First-principles data

LAK on r²SCAN geometries run on amorphous In-Zn-O with In:Zn = 2:1, O atom (bonded to 3 In and 1 Zn; 2.69 Å from the defect) at interstitial H (charge -1; as H on metal; nearest metals Zn at 1.6 Å, Zn at 2.4 Å, In at 2.7 Å, In at 3.3 Å and In at 3.4 Å) (remark: such values missed their lab check; a learned potential made the glass; usually not the lowest form at this charge) finished: ¹⁷O C_Q = -1.58 MHz
LAK on r²SCAN geometries run on amorphous Ga-Zn-O with Ga:Zn = 1:1, O atom (bonded to 2 Ga and 1 Zn; 2.62 Å from the defect) at interstitial H (charge -1; as a hydroxyl; nearest metals Zn at 2.5 Å, Zn at 2.6 Å, Zn at 3.0 Å, Ga at 3.0 Å and Zn at 3.2 Å) (remark: such values missed their lab check; a learned potential made the glass; metals trap two of the electrons) finished: ¹⁷O C_Q = 4.77 MHz
HSE06 on r²SCAN geometries run on amorphous In-Zn oxide (In:Zn = 1:3), O atom (bonded to 4 In; 2.74 Å from the defect) at an O vacancy (charge +2; the missing O was bonded to 2 In and 2 Zn; nearest metals Zn at 2.1 Å, Zn at 2.5 Å, In at 2.5 Å, Zn at 2.9 Å and In at 2.9 Å) (remark: such values missed their lab check; a learned potential made the glass; includes a lasting rearrangement of the glass) finished: ¹⁷O C_Q = 2.36 MHz
HSE06 on r²SCAN geometries run on amorphous Ga-Zn-O with Ga:Zn = 1:5, O atom (bonded to 1 Ga and 2 Zn; 3.36 Å from the defect) at interstitial H (charge -1; as H on metal; nearest metals Zn at 1.7 Å, Zn at 1.8 Å, Zn at 2.9 Å, Zn at 3.0 Å and Ga at 3.1 Å) (remark: such values missed their lab check; a learned potential made the glass; usually not the lowest form at this charge) finished: ¹⁷O C_Q = 4.35 MHz
HSE06 on r²SCAN geometries run on amorphous mixed oxide of indium, gallium and zinc in the atomic proportions 3:2:1, O atom (bonded to 1 In, 1 Ga and 1 Zn at 1.91 to 2.22 Å), defect-free, quenched sample 6 (remark: such values missed their lab check; a learned potential made the glass) finished: ¹⁷O C_Q = 4.12 MHz
HSE06 on r²SCAN geometries run on amorphous In-Ga oxide (In:Ga = 1:5), O atom (bonded to 3 Ga; 3.81 Å from the defect) at an O vacancy holding two H (charge +2; as one H on metal and a hydroxyl; the missing O was bonded to 1 In and 2 Ga; nearest metals Ga at 1.8 Å, Ga at 1.9 Å, In at 2.3 Å, Ga at 3.1 Å and Ga at 3.3 Å) (remark: such values missed their lab check; a learned potential made the glass) finished: ¹⁷O C_Q = 6.23 MHz
LAK on r²SCAN geometries run on a-InGaZnO4 at a low density of 5.24 g/cm³, O atom (bonded to 3 In and 1 Zn; 2.78 Å from the defect) at interstitial H (charge +1; as a hydroxyl; nearest metals Ga at 2.4 Å, Ga at 2.6 Å, In at 2.8 Å, In at 3.1 Å and Zn at 3.3 Å) (remark: such values missed their lab check; a learned potential made the glass; includes a lasting rearrangement of the glass; the sign means little, as η is near 1) finished: ¹⁷O C_Q = 2.79 MHz
HSE06 on r²SCAN geometries run on amorphous Ga-Zn-O with Ga:Zn = 1:2, O atom (bonded to 1 Ga and 2 Zn; 2.82 Å from the defect) at an O vacancy holding one H (charge +1; as H on metal; the missing O was bonded to 1 Ga and 2 Zn; nearest metals Ga at 1.8 Å, Zn at 1.9 Å, Zn at 2.4 Å, Zn at 3.3 Å and Zn at 3.4 Å) (remark: such values missed their lab check; a learned potential made the glass) finished: ¹⁷O C_Q = 4.91 MHz
HSE06 on r²SCAN geometries run on amorphous mixed oxide of indium, gallium and zinc in the atomic proportions 2:1:3, O atom (bonded to 1 In, 1 Ga and 1 Zn; 3.48 Å from the defect) at interstitial H (charge -1; as a hydroxyl; nearest metals Zn at 2.4 Å, Zn at 2.5 Å, Ga at 2.5 Å, In at 2.8 Å and Ga at 3.0 Å) (remark: such values missed their lab check; a learned potential made the glass; metals trap two of the electrons, and in HSE06 such forms are almost never as stable as charge +1; includes a lasting rearrangement of the glass) finished: ¹⁷O C_Q = 4.81 MHz
r2SCAN meta-GGA run on amorphous mixed oxide of indium, gallium and zinc in the atomic proportions 2:1:2, O atom (bonded to 2 Ga and 2 Zn at 1.91 to 2.25 Å), defect-free, quenched sample 6 (remark: such values missed their lab check; a learned potential made the glass; the sign means little, as η is near 1) finished: ¹⁷O C_Q = 3.15 MHz, η_Q = 0.92
r2SCAN meta-GGA run on Ga2O3 in the amorphous state, O atom (bonded to 3 Ga at 1.85 to 2.21 Å), defect-free, quenched sample 5 (remark: such values missed their lab check; a learned potential made the glass) finished: ¹⁷O C_Q = 6.79 MHz, η_Q = 0.09
r2SCAN meta-GGA run on amorphous In-Zn-O with In:Zn = 5:1, O atom (bonded to 4 In; 3.95 Å from the defect) at an O vacancy (charge +2; the missing O was bonded to 4 In; nearest metals In at 2.4 Å, In at 2.4 Å, In at 2.6 Å, In at 2.7 Å and In at 3.6 Å) (remark: such values missed their lab check; a learned potential made the glass) finished: ¹⁷O C_Q = 2.55 MHz, η_Q = 0.83
r2SCAN meta-GGA run on amorphous mixed oxide of indium, gallium and zinc in the atomic proportions 5:1:6, O atom (bonded to 4 Zn; 3.09 Å from the defect) at interstitial H (charge +1; as a hydroxyl; nearest metals Zn at 2.4 Å, Ga at 2.6 Å, Zn at 2.6 Å, Zn at 2.7 Å and In at 2.8 Å) (remark: such values missed their lab check; a learned potential made the glass) finished: ¹⁷O C_Q = 0.80 MHz, η_Q = 0.75
HSE06 on r²SCAN geometries run on amorphous In-Ga-O with In:Ga = 3:1, O atom (bonded to 3 In and 1 Ga; 3.64 Å from the defect) at interstitial H (charge -1; as H on metal; nearest metals Ga at 1.7 Å, In at 2.0 Å, Ga at 2.6 Å, In at 3.6 Å and Ga at 3.7 Å) (remark: such values missed their lab check; a learned potential made the glass; usually not the lowest form at this charge) finished: ¹⁷O C_Q = 1.69 MHz
r2SCAN meta-GGA run on amorphous In-Ga-O with In:Ga = 1:1, O atom (bonded to 3 Ga; 3.03 Å from the defect) at an O vacancy (charge +2; the missing O was bonded to 1 In and 2 Ga; nearest metals Ga at 1.7 Å, Ga at 1.8 Å, In at 2.1 Å, Ga at 2.9 Å and Ga at 3.2 Å) (remark: such values missed their lab check; a learned potential made the glass; includes a lasting rearrangement of the glass) finished: ¹⁷O C_Q = 5.53 MHz, η_Q = 0.33
LAK on r²SCAN geometries run on amorphous mixed oxide of indium, gallium and zinc in the atomic proportions 10:1:1, O atom (neighbours Ga at 1.85 Å (which has 4 O), Zn at 1.99 Å (4 O), In at 2.17 Å (6 O), In at 2.43 Å (4 O); 3.06 Å from the defect) at an O vacancy holding two H (charge 0; as two H on metals; the missing O was bonded to 3 In and 1 Ga; nearest metals Ga at 1.8 Å, In at 2.3 Å, In at 2.4 Å, In at 2.5 Å and In at 3.6 Å) (remark: such values missed their lab check; a learned potential made the glass; includes a lasting rearrangement of the glass; the sign means little, as η is near 1) finished: ¹⁷O C_Q = 1.64 MHz, η_Q = 0.87